Simulation summary

| crystal | symmetry | case | method | result |
|---|---|---|---|---|
| Gd2RhAs2 | P6_3/mmc | - | DFT (r2SCAN) | volume 22.5 Å3/atom |
| FeThI5Br | P-1 | - | r2SCAN+U | density ρ 4.42 g/cm³; energy relative to competing phases 46 meV per atom |
| CuMnGaO4 | C2/c | - | DFT (r2SCAN) | maximum local magnetic moment 3.23 μB; volume magnetization μ0M 0.00 T; lowest energy among non-FM spin configurations, referenced to FM -2 meV per magnetic atom |
| CoFeO2(OH)2 | P-1 | - | DFT (r2SCAN) | density ρ 5.02 g/cm³; energy relative to competing phases 61 meV per atom; cohesive energy Ec 4.46 eV atom⁻¹ |
| CsLuS2 | R-3m | - | hybrid DFT (HSE06) | calculated bandgap 3.01 eV |
| Lu2MgPt3 | P6_3/mmc | nonmagnetic calculation | DFT (r2SCAN) | volume 18.3 Å3/atom |
| MgB2C2 | Pbcn | - | DFT (PBE) | volume 9.6 Å3/atom |
| cubic perovskite SrIrO3 | Pm-3m | - | DFT (r2SCAN) | maximum local magnetic moment 0.39 μB; volume magnetization μ0M 0.00 T; absolute spin polarisation at the Fermi level 0.0 %; lowest energy among non-FM spin configurations, referenced to FM -8 meV per magnetic atom |
| AgCeNSe | P4/nmm | - | DFT (r2SCAN) | density ρ 7.47 g/cm³; energy relative to competing phases 35 meV per atom; cohesive energy Ec 4.79 eV atom⁻¹ |
| Li2TiAg2 | P4/nmm | - | DFT (r2SCAN) | magnetic moment per atom 0.00 μB/atom |
| NaCaSb | F-43m | - | DFT (r2SCAN) | density ρ 3.08 g/cm³; energy relative to competing phases 7 meV per atom; cohesive energy Ec 2.86 eV atom⁻¹ |
| V2WRuP4 | P2_1 | - | DFT (r2SCAN) | volume 13.7 Å3/atom |
| HfCuGa | P6_3/mmc | - | DFT (r2SCAN) | magnetic moment per atom 0.00 μB/atom |
| LiIr2Hg3In6 | P6/mmm | - | DFT (r2SCAN) | heat of formation -0.08 eV atom⁻¹ |
| W2Be2C3 | R-3m | - | DFT (r2SCAN) | magnetic moment per atom 0.00 μB/atom |
| Rb3V2Br9 | P6_3/mmc | u: 4.8, double counting: following, kelvin: 600 | PBEsol+DMFT at 600 K with U = 4.8 eV | DMFT magnetic-ion character of the band-edge states (lesser of the two edge values, 0 if there is no gap or a broad band defines it) 79 % |